According to HSE, a Hf atom (bonded to 6 O at 2.03 to 2.58 Å and 1 N at 2.14 Å; bonded to the added N; 0.8 Å into the orthorhombic Hf0.5Zr0.5O2 from the interface) at an O vacancy with added N (charge +1; 0.6 Å into the orthorhombic Hf0.5Zr0.5O2 from the interface) in a stack of orthorhombic Hf0.5Zr0.5O2(100) on amorphous SiO2 (remark: one small model of the interface; the alloy is an ordered stand-in; includes a wider rearrangement of the stack) has an IAO atomic charge of hafnium in the electronic ground state of 1.57 e.

At the HSE level, a Hf atom (bonded to 6 O at 1.94 to 2.22 Å; 2.4 Å from the defect's centre; 0.7 Å into the amorphous HfO2 from the interface) at an O vacancy (charge +2; 1.3 Å into the amorphous In2O3 from the interface) in a stack of amorphous HfO2 on amorphous In2O3 (remark: one small model of the interface; includes a wider rearrangement of the stack) shows an IAO atomic charge of hafnium in the electronic ground state of 1.52 e.